## InNi2Np2 (P4/mbm, No. 127)
hybrid DFT (HSE06) results
remark: not the ground state
magnetic moment: 1.58 μB per atom

## Hf3S5Te (P3m1, No. 156), selenium on the tellurium site (SeTe), 1 out of 4
MACE-MPA-0 (machine-learned potential) results
remark: doubtful: it includes the strain energy of another functional's geometry
substitution energy: -0.87 eV

## Ga8SSe4Te3 (P1, No. 1), bismuth on the tellurium site (BiTe) (site 1 of 3), 1 out of 6
HSE06+D3(BJ) results
calculated widest gap near the Fermi level: 0.885 eV
calculated gap between filled and empty levels: 0.000 eV

## Cd3SnTe4 (I-42m), neutral Cd vacancy (site 2 of 2), 32-atom cell, from the pure elements
DFT (r2SCAN) results
remark: doubtful
formation energy: 0.88 eV

## Cr4FeMgO8 (Imm2, No. 44), neutral oxygen vacancy defect (VO) (site 2 of 4), simulation box of 28 atoms
HSEsol results
net spin moment of the cell: 8 μB
largest spin moment on one atom: 3.451 μB

## PdNiAuIn2 (P3m1), (11-20) surface, 8.7 Å film
vdW-DF-C09 results
work function: 4.38 eV

## Ni2GaO4 (I41/amd), Co substituting for Ni, 1 in 8
hybrid DFT (HSE06) results
net spin moment of the cell: 11 μB
largest spin moment on one atom: 1.541 μB

## AgInSe2 (silver indium selenide) (R3m, No. 160)
DFT (r2SCAN) results
lattice constant a: 4.336 Å
lattice constant c: 20.88 Å
density: 5.580 g/cm³
mean distance to the nearest neighbour: 2.581 Å
shortest distance between two atoms: 2.516 Å
experiment: AgInSe2 (chalcopyrite, I-42d): density 5.81 g/cm³ (X-ray)

## Hf2S6V (R-3, No. 148), nanosheet, 2-layer stack
HSE06+D3(BJ) results
ionization energy: 6.70 eV

## C2GeSi (Ama2, No. 40)
rMS-RPBEl results
remark: doubtful: it includes the strain energy of another functional's geometry
formation energy: 0.84 eV per atom

## F6FeFr3 (Fm-3m, No. 225)
hybrid DFT (HSE06) results
magnetic moment: 0.50 μB per atom

## FePt5Zn4 (P4/mmm, No. 123)
DFT-PBEsol results
transverse speed of sound in a polycrystal: 2.242 km/s
elastic Debye temperature: 311.7 K